## YCuAl2 [C2/m], tantalum on the yttrium site (20-fold site), 1 in every 9 substituted
PET-MAD-S 1.6 (machine-learned potential) results
substitutional energy: 3.14 eV

## Ag6InAl [R-3], Pb substituting for In, 1 in 4
LDA results
remark: doubtful: it includes the strain energy of another functional's geometry
substitutional energy: 0.72 eV

## CaGeTe2 [R-3m], antimony on the tellurium site, 1 in every 14 substituted
HSE06 results
remark: doubtful: it includes the strain energy of another functional's geometry
substitutional energy: 1.81 eV

## zinc-blende GaAs [F-43m], Ir substituting for Ga, 1 in 16
PET-OMat-S (machine-learned potential) results
substitutional energy: 1.99 eV

## In2SbBi [P-4m2], aluminum on the indium site, 1 in every 16 substituted
r2SCAN results
substitutional energy: 0.10 eV

## IrSF [R3m], selenium on the sulfur site, 1 in every 16 substituted
SevenNet-l3i5+D3(BJ) (machine-learned potential) results
substitutional energy: 0.36 eV

## Ta4NiAl [P4/mcc], tin on the aluminum site, 1 in every 4 substituted
PET-OMAD-S (machine-learned potential) results
substitutional energy: 0.76 eV

## L12 Pt3Ag [Pm-3m], yttrium on the silver site, 1 in every 8 substituted
HSE06 results
substitutional energy: -4.35 eV

## Y3Pd2Zn [P4/mmm], cobalt on the palladium site, 1 in every 8 substituted
MACE-MPA-0 (machine-learned potential) results
substitutional energy: 1.53 eV

## orthorhombic silver aluminum oxide, phosphorus on the oxygen site (3-fold site), 1 in every 16 substituted
PBEsol results
substitutional energy: 4.44 eV

## VRh2Ga [I4/mmm], iron on the rhodium site, 1 in every 16 substituted
PBEsol results
substitutional energy: 0.66 eV

## PbSn3Se4 [Cmmm], phosphorus on the selenium site (next to 1 Pb and 5 Sn), 1 in every 16 substituted
OFR2 results
remark: doubtful: it includes the strain energy of another functional's geometry
substitutional energy: 1.03 eV